DFT results

At the PBEsol on HSE06 geometries level, Ge on Al's site next to a vacancy of O in α-Al2O3 (space group R-3c) (charge 0, spin 1/2, about C1 symmetry, nucleus: Al with 5 O at 1.85 to 1.97 Å, 2.91 Å from the atom with the most spin) (remark: the sign means little, as η is near 1) shows a ²⁷Al quadrupolar coupling constant of 2.39 MHz.